Computed values

compound; functional; remark; E_a relative to separately adsorbed reactants [eV]
the reaction cyclo[C(CHC)CCCHCHCH]* + O* → cyclo[C(CC)CCCHCHCH]* + OH* on Mo(321); RPBE//rev-vdW-DF2; -; 1.77
RuCl4* + H* → RuCl3* + HCl* on Ru(0001); r2SCAN+rVV10//rev-vdW-DF2; "the same calculation in rev-vdW-DF2 missed its lab check; probably too high; only an estimate, as no saddle converged; the top lies below the separated reactants or products"; 1.93